Calculated properties

crystal  symmetry  method  calculated Eg [eV]
ThCuAsSe  P21/c  HSEsol  0.86